First-principles data

r²SCAN+rVV10 run on one Pb atom on free-standing monolayer 1T-TiS2 with one S vacancy in the upper face, where it lands from below (remark: the spin state depends on the k-mesh) finished: local magnetic moment on the Pb atom from Hirshfeld partitioning = 0.01 μ_B, net magnetic moment (spin) = 3.02 μ_B